DFT (r2SCAN) gives tetragonal Pd₅TlAs(100) surface [P4/mmm, tetragonal] a surface energy per unit area of 1.27 J/m². r2SCAN+U predicts that tetragonal Li₃UF₆ [P4/nmm, tetragonal] has an incompressibility of 77 GPa.